| compound | case | method | remark | infrared intensity (per cell, field normal to the surface) [km/mol] |
|---|---|---|---|---|
| OH-terminated α-cristobalite SiO₂(101) with 4.9 single Si-OH groups per nm² | band of the O-H stretch of OH bonded to Ga (2 modes per cell) at the reacting site before the step Ga-O-H* + HfCl4 → Ga-O-HfCl3* + HCl (earlier: GaMe3 binds at O-H and loses Me as CH4, then H2O replaces the grafted group's Me with OH, releasing CH4 (twice)), slab model with a cell area of 1.6 nm² | r²SCAN+rVV10 | not checked against measurements | 35 |